DFT results

α-cristobalite SiO2(101) terminated by 4.9 non-geminal single silanol groups per nm², reaction O-H* + FeCp2 → O-Fe(C5H5)* + CpH (first ligand exchange), surface cell area 1.63 nm² by transition-state theory on HSE06-D3(BJ)//r²SCAN+rVV10 (remark: r2SCAN+rVV10 missed its lab check on barriers; a higher saddle may lie on the way; a spin crossing wasn't calculated; a structure isn't fully relaxed; its electronic state is in doubt; the path was followed in a higher electronic state) → log10 of the rate constant of crossing the barrier in s⁻¹ (from the adsorbed state, 100 °C) -11.1, log10 of the rate constant of crossing the barrier in s⁻¹ (from the adsorbed state, 200 °C) -5.9, log10 of the rate constant of crossing the barrier in s⁻¹ (from the adsorbed state, 300 °C) -2.5, log10 of the rate constant of crossing the barrier in s⁻¹ (from the adsorbed state, 400 °C) -0.2